Simulation summary

| Crystal | Symmetry | System | Method | Remark | Result |
|---|---|---|---|---|---|
| orthorhombic Ba2SiSe4 | Ama2 | neutral Si monovacancy (V_Si), 28-site supercell | HSE06 hybrid DFT | - | calculated largest energy gap near the Fermi level 2.288 eV; calculated highest occupied to lowest unoccupied eigenvalue gap 2.288 eV |
| Ta2CrMn8Al | P3m1 | - | r²SCAN+rVV10 | doubtful | electronic density of states near the Fermi level (within about 0.4 eV) 0.951 states/eV per atom; spin polarisation of the electronic states near the Fermi level 7.40 %; maximum local spin moment 2.658 Bohr magnetons |
| rhombohedral Y8GaSb3Te4 | R-3m | neutral Te monovacancy (V_Te) (site 2 of 2), 32-site supercell | r2SCAN meta-GGA | - | electronic density of states near the Fermi level (within about 0.4 eV) 0.333 states/eV per atom |
| YZnPS | - | neutral P-on-S antisite defect (P_S) in a sheet, 32-site supercell | DFT-LDA | doubtful | electron work function 6.4 eV |
| orthorhombic WMoTe4 | Cmm2 | two-dimensional (2D) nanosheet, 2 ML | rVV10 | - | IP 4.9 eV |
| β-BiNbO4 | - | Ce-for-Nb substitution (Ce_Nb) (site 2 of 2), 1 in every 4 substituted | N12 | - | net spin magnetisation per cell 0.968 Bohr magnetons; maximum local spin moment 0.150 Bohr magnetons |
| 1T-TaS2 | - | Pb-for-Ta substitution (Pb_Ta), 11.1% Pb-doped | r²SCAN+SOC | doubtful: the cells may differ in a second way, such as a distortion that only some of them made, so their differences needn't come from the stated change | electronic density of states near the Fermi level (within about 0.4 eV) 0.379 states/eV per atom |
| monoclinic TeAsI | P2_1/m | two-dimensional (2D) nanosheet, 4 ML | HSE06+D3 | - | energy of cleavage 0.2 J/m^2 |
| rock-salt GaTe | Fm-3m | Pt-for-Ga substitution (Pt_Ga), 1 in every 27 substituted | r²SCAN+SOC | doubtful | electronic density of states near the Fermi level (within about 0.4 eV) 0.407 states/eV per atom |
| L21 Co2MnGa | - | (1 1 0) slab, thickness t = 6.0 Å | rSCAN | - | total magnetic moment per atom 1.4 μ_B/atom |
| trigonal HfZr3C2 | P-3m1 | - | MS-B86bl | doubtful: it includes the strain energy of another functional's geometry | formation enthalpy -0.7 eV atom⁻¹ |
| tetragonal SrCaCo4N4 | I422 | - | r2SCAN meta-GGA | - | formation enthalpy -0.3 eV atom⁻¹ |
| orthorhombic Au3In2Bi | Cmcm | - | DFT (PBEsol) | without LO-TO splitting | ω_max(Γ) 169 1/cm |
| tetragonal BaPt2Ga2 | I4/mmm | Sr-for-Ba substitution (Sr_Ba), 1 in every 5 substituted | HSE06 hybrid DFT | - | electronic density of states near the Fermi level (within about 0.4 eV) 0.439 states/eV per atom |
| monoclinic Sc5S7 | C2/m | Se-for-S substitution (Se_S) (site 4 of 4), 1 in every 21 substituted | r2SCAN meta-GGA | - | substitution energy 0.6 eV |
| monoclinic In3GaPSb3 | Cm | - | GAM | doubtful: it includes the strain energy of another functional's geometry | formation enthalpy 0.0 eV atom⁻¹ |